Computed values

Compound  Space group  System  Theory  Mean nearest-neighbour (NN) spacing [Å]  Film thickness t from the outermost nuclear positions [Å]  Closest atom–atom distance [Å]
rhombohedral zinc germanium nitride (ZnGeN$_2$)  R3m, rhombohedral  (11$\bar{2}$0) surface plane, 4.8 Å film  GGA-PBEsol  1.824  3.597  1.745